crystal; space group; case; method; remark; result
Hf0.5Zr0.5O2:Al,Ga (P21/c monoclinic), Al on 3.12% and Ga on 3.12% of cation sites, compensating vacancies on 1.56% of O sites; -; unstressed, disorder represented by a single Hf15Zr15AlGaO63 quasirandom cell; HSE06 hybrid DFT; not checked against measurements; "shortest lattice parameter of the pseudocubic cell 5.133 Å; middle pseudocubic lattice parameter 5.151 Å; max(a_pc, b_pc, c_pc) 5.314 Å"
β-N4Si3; -; Mg-on-Si substitution (Mg_Si), charge -1, spin 1/2, about Cs symmetry, nucleus: Mg with 4 N at 1.93 to 2.01 Å, part of the defect, 2.01 Å from the atom with the most spin; PBEsol on HSE06 geometries; -; "²⁵Mg nuclear quadrupole coupling constant 7.14 MHz; atomic spin population (Voronoi partitioning) -0.001 electrons"
SiH4 on clean Ru(0001); -; coverage 0.99 per nm², reacted: split into SiH (on Ru) and 3 × H (on Ru), 3 Si-H bonds opened; RPBE; the same calculation in r2SCAN+rVV10 missed its lab check; E_ads for reactive adsorption from the gas phase (negative if exothermic) -2.65 eV
SiOC(CH3)(CHC(CH3)(O))* on mixed Ni/Si-terminated NiSi(111); -; -; rev-vdW-DF2; "this method missed its lab check; the surface itself rearranges"; ΔE_f [CH4(g)/H2O(g)/SiH4(g)/H2(g) reference] 3.00 eV
an O vacancy in a stack of orthorhombic Hf0.5Zr0.5O2 between TiN(111) electrodes with 5.6 more O per nm²; -; 6.3 Å from the electrode's outer plane at interface 1, in the orthorhombic Hf0.5Zr0.5O2, at a site bonded to 2 Hf + 2 Zr, 6.3×10¹³ per cm²; LAK; "one site in one model; not checked against measurements"; "E_f at the electrode's E_F (O2 molecule reference) 5.87 eV; E_scav(O), this site → interstitial in the electrode interior (negative = exothermic) 7.34 eV; oxygen scavenging energy of this site, with the O filling an existing N vacancy of the electrode (negative = favorable) 1.03 eV; ΔE_seg of O from this site to the nearer interface (negative = favourable) 1.33 eV"
monoclinic HfO2; P21/c; Na on Hf's site, net spin 1 μB at charge 0 and 0 μB at charge -1, in a metastable form at charge -1; DD-r²SCAN + one-dimensional multiphonon theory with HSE06 coupling; "one vibration describes it poorly; the host also self-traps holes; from an extrapolated curve; near or past the s-wave limit, so it only shows fast capture; such values missed their lab check badly, and real capture can be far faster"; direct multiphonon hole capture cross-section at 300 K, charge state -1 7.3e-13 cm²
a free-standing (0001) film of 3 cation layers cut from wurtzite (P63mc) GaN; -; 2×2 cell, with 3 × (OH⁻ added on the positive face and H⁺ added on the negative face) per 35 Å² cell; r²SCAN+rVV10; not checked against measurements; "avg. N bond length (N CN = 4, positive polar face) 1.95 Å; mean net Bader charge of N coordinated to 4 metal atoms at the positive polar face -1.60 e; mean bond distance to the cation for 1-coordinate OH on the positively polarised face 1.84 Å; average Bader charge of OH coordinated to 1 cation on the positively polarized surface -0.66 e; mean bond distance to the cations for 2-coordinate OH on the positively polarised face 2.01 Å; Bader charge averaged over OH species bonded to 2 cations at the surface with positive bound charge -0.63 e"
antipolar orthorhombic (Pbca) ZrO2 with La on 6.25% of the cation sites, Al on 6.25% of the cation sites and compensating vacancies on 3.12% of the O sites; -; stress-free, one quasi-random Zr28La2Al2O62 cell; r²SCAN+rVV10; -; cell volume divided by the number of cation sites 33.89 Å3